formula; space group; case; functional; remark; result
Si; -; substitutional Zn adjacent to the F interstitial (Zn_Si–F_i), spin state with total moment 2 μB for defect charge +1 and 1 μB for defect charge 0; DD-r2SCAN; "the spin is unsure; such values missed their lab check"; "effective vibrational energy ħΩ of the charge +1 state along the +1/0 configuration coordinate 13 meV; E(q = 0, Req of q = +1) − E(q = 0, Req of q = 0) 0.17 eV; Huang–Rhys factor in charge state 0, starting from the geometry of charge state +1 11; effective vibrational energy ħΩ of the charge 0 state along the +1/0 configuration coordinate 15 meV"
beta-Si3N4; P63/m; B on Si's site next to C on Si's site, net spin 2 μB at charge +1 and 1 μB at charge 0, in a metastable form at charge +1; DD-r2SCAN; such values missed their lab check; "effective vibrational energy ħΩ of the charge +1 state along the +1/0 configuration coordinate 57 meV; E(q = 0, Req of q = +1) − E(q = 0, Req of q = 0) 1.16 eV; Huang–Rhys factor in charge state 0, starting from the geometry of charge state +1 16; effective vibrational energy ħΩ of the charge 0 state along the +1/0 configuration coordinate 68 meV; PL band width W(0 K) for electron capture by the +1 state 0.70 eV"